With DFT-PBEsol, we obtain for CoNiAgCu [Pmm2] (remark: without LO-TO splitting) a highest Γ-point phonon frequency of 269 cm^-1. Calculations on FeGe2Mg6 [P-62m, hexagonal] (-3% biaxial strain parallel to (11-20)) with BEEF-vdW yield a total magnetic moment per atom of 0.17 Bohr magnetons per atom. With hybrid DFT (HSE06), we obtain for MnPt4Zn3 [Pmmm, orthorhombic] a calculated bandgap energy of 0.00 eV. Calculations on kyanite (Al2O5Si) (-3.6% biaxial (100) strain at constant perpendicular cell length) with HSEsol yield a calculated bandgap energy of 8.30 eV. Experimentally, unstrained Al2O5Si (kyanite, P-1) has a band gap of 9.4 eV (300 K, normal-incidence specular reflectance). Calculations on RuRhCo4 [C2/m] with BEEF-vdW (remark: doubtful: it includes the strain energy of another functional's geometry) yield a formation energy from the elements of 0.45 eV atom⁻¹. With PBEsol+DMFT, we obtain for CuNi [Pm-3m, cubic] (lattice parameters set to IrCu values) a largest persistent d-electron local moment in the paramagnet of 0.415 μB, a largest instantaneous d-electron local moment of 1.017 μB and an effective mass enhancement of 2.921. Calculations on AuPdSn4 [P4/mmm, tetragonal] with WC yield a formation energy from the elements of -0.29 eV atom⁻¹. With DFT-PBEsol, we obtain for Co6Mo7 [R-3m, rhombohedral] (+3% [1-100] uniaxial strain) an electronic DOS in a window of about ±0.4 eV centered on the Fermi energy of 1.054 states/eV per atom, an E_strained − E_unstrained of 10.85 meV/atom and a σ (uniaxial, tension positive) of 9.222 GPa. With MACE-MPA-0 (machine-learned potential), we obtain for FePdS2 [P-6m2, hexagonal] (-3% strain along [0001], no Poisson relaxation) an E_strained − E_unstrained of 14.01 meV/atom and a σ (uniaxial, tension positive) of -10.07 GPa. Calculations on MgS7Zn6 [R3m, rhombohedral] with DFT (r2SCAN) yield a volume per atom of 20.0 Å³ per atom. With SevenNet-l3i5 (machine-learned potential), we obtain for MnFeCoPd [I-4m2] (remark: not the ground state; without LO-TO splitting) a highest Γ-point phonon frequency of 259 cm^-1. With DFT-PBEsol, we obtain for Ge3SiSn4 [Pmm2, orthorhombic] an electronic DOS in a window of about ±0.2 eV centered on the Fermi energy of 0.129 states/eV per atom. Calculations on As2K2Sn [Ibam, orthorhombic] with mBJ yield a calculated bandgap energy of 1.81 eV. With PBEsol+D3(BJ), we obtain for GdKSSe [R3m, rhombohedral] a total magnetic moment per atom of 1.75 Bohr magnetons per atom. Calculations on GeLu4S2Si [Cmmm, orthorhombic] with PET-MAD-S 1.6 (machine-learned potential) yield a volume per atom of 21.3 Å³ per atom. With OFR2, we obtain for BV2 [I4/mcm, tetragonal] a formation energy from the elements of -0.59 eV atom⁻¹.